Calculated properties

* α-Al$_{2}$O$_{3}$, ($\mathrm{N_{O}}$ + $\mathrm{Cu_{i}}$) complex, spin-1 center in the +2 charge state, symmetry close to C1: hybrid DFT (HSE06) N↑ − N↓ summed over all Al atoms 0.01 electrons, N↑ − N↓ summed over all Cu atoms 0.90 electrons, N↑ − N↓ summed over all N atoms 0.43 electrons, N↑ − N↓ summed over all O atoms 0.65 electrons
* wurtzite AlN, ($\mathrm{Ga_{Al}}$ + $\mathrm{Ti_{Al}}$) complex, charge state 0, total spin 1/2, approximate point group C1: PBEsol on HSE06 geometries N↑ − N↓ summed over all Al atoms 0.09 electrons, N↑ − N↓ summed over all Ga atoms 0.01 electrons, N↑ − N↓ summed over all N atoms 0.11 electrons, N↑ − N↓ summed over all Ti atoms 0.79 electrons